When I_S (next to 1 Pt and 2 Zr) in a sheet of ZrPtS2Se2 (12.5% I substitution) is calculated with HSEsol, the computed energy separation between the highest filled and lowest empty states is 0.841 eV, the total spin magnetic moment of the cell is 1 μB and the highest spin magnetic moment among all atomic sites is 0.260 μB.

When Ge_Ga (next to 4 Sb) in Ga2AlAsSb2 (space group P21, #4) (site fraction 1/8) is calculated with GGA-PBEsol (remark: doubtful), the substitutional energy is 0.79 eV.

When CSi4 (space group P1) is calculated with GGA-PBE, the average volume per atom is 15.8 A^3/atom.

When B_Si in Si2GeO6 (space group C2, #5) (site fraction 1/8) is calculated with HSE06, the computed max. energy gap near EF is 4.982 eV, the computed energy separation between the highest filled and lowest empty states is 1.033 eV, the total spin magnetic moment of the cell is 1 μB and the highest spin magnetic moment among all atomic sites is 0.256 μB.